Calculated properties

[HSE06 without dispersion (on r2SCAN+rVV10's structures)] 1T-PtS2 (space group P-3m1), scheme: MBD-FI, parts: layers: exfoliation energy in HSE06 without a dispersion term = -6.1 meV/Å²
[HSE06 without dispersion (on r2SCAN+rVV10's structures)] 3R-NbS2, scheme: MBD-FI, parts: layers: exfoliation energy in HSE06 without a dispersion term = -2.1 meV/Å²
[the tool for HSE06 with many-body dispersion] beta-InSe, scheme: MBD-FI, parts: layers: exfoliation energy in HSE06 without a dispersion term = -1.6 meV/Å²
[HSE06 without dispersion (on r2SCAN+D3's structures)] CdI2-type SiS2 (space group P-3m1), scheme: MBD, parts: layers: exfoliation energy in HSE06 without a dispersion term = -3.2 meV/Å²
[HSE06 without dispersion (on r2SCAN+D4's structures)] monoclinic HfTe3 (space group P21/m), scheme: MBD-FI, parts: layers: exfoliation energy in HSE06 without a dispersion term = 3.0 meV/Å²
[HSE06 without dispersion (on r2SCAN+rVV10's structures)] Sn3S4 (space group C2/m), scheme: MBD-FI, parts: layers: exfoliation energy in HSE06 without a dispersion term = 6.3 meV/Å²
[the tool for HSE06 with many-body dispersion] CdI2-type HfSe2, scheme: MBD-FI, parts: layers: exfoliation energy in HSE06 without a dispersion term = -2.2 meV/Å²
[HSE06 without dispersion (on r2SCAN+rVV10's structures)] rhombohedral AlGeTe (space group R-3m), scheme: MBD-FI, parts: layers: exfoliation energy in HSE06 without a dispersion term = -0.6 meV/Å²